hexagonal nickel nitride; r2SCAN+rVV10//rev-vdW-DF2 (remark: not checked against measurements); harmonic free energy of formation at 200 °C (from solid Ni and N2 gas at 1 bar) 0.096 eV/atom; harmonic free energy of formation at 300 °C (from solid Ni and N2 gas at 1 bar) 0.116 eV/atom; harmonic free energy of formation at 400 °C (from solid Ni and N2 gas at 1 bar) 0.136 eV/atom
Nb4N5 (I4/m, no. 87); rev-vdW-DF2 (remark: not checked against measurements); harmonic free energy of formation at 200 °C (from solid Nb and N2 gas at 1 bar) -0.954 eV/atom; harmonic free energy of formation at 300 °C (from solid Nb and N2 gas at 1 bar) -0.902 eV/atom; harmonic free energy of formation at 400 °C (from solid Nb and N2 gas at 1 bar) -0.851 eV/atom
pyrite-type platinum diphosphide; r2SCAN+rVV10//rev-vdW-DF2 (remark: not checked against measurements); harmonic free energy of formation at 200 °C (from solid Pt and black phosphorus) -0.755 eV/atom; harmonic free energy of formation at 300 °C (from solid Pt and black phosphorus) -0.747 eV/atom; harmonic free energy of formation at 400 °C (from solid Pt and black phosphorus) -0.738 eV/atom
Zr2Al3 (Fdd2, no. 43); RPBE//rev-vdW-DF2 (remark: not checked against measurements); harmonic free energy of formation at 200 °C -0.487 eV/atom; harmonic free energy of formation at 300 °C -0.481 eV/atom; harmonic free energy of formation at 400 °C -0.475 eV/atom
Hf2Zn (I4/mmm, no. 139); optB88-vdW//rev-vdW-DF2 (remark: not checked against measurements); harmonic free energy of formation at 200 °C -0.166 eV/atom; harmonic free energy of formation at 300 °C -0.164 eV/atom; harmonic free energy of formation at 400 °C -0.162 eV/atom
titanium monoxide (P-62m, no. 189); optB88-vdW//rev-vdW-DF2 (remark: not checked against measurements); harmonic free energy of formation at 200 °C (from solid Ti and O2 gas at 1 bar) -2.556 eV/atom; harmonic free energy of formation at 300 °C (from solid Ti and O2 gas at 1 bar) -2.503 eV/atom; harmonic free energy of formation at 400 °C (from solid Ti and O2 gas at 1 bar) -2.451 eV/atom